| formula | theory | remark | film's out-of-plane static permittivity |
|---|---|---|---|
| cubic ZrO2 (111)/monolayer ZrS2 junction | r2SCAN+rVV10 | it rests on a soft mode; this method missed its lab check | 37.4 |
| monoclinic ZrO2 (110)/cubic TiN (100) junction | r2SCAN+rVV10 | this method missed its lab check | 21.3 |